* LiNi2P2 [#139]: r²SCAN g(E_F) 0.48 per eV per atom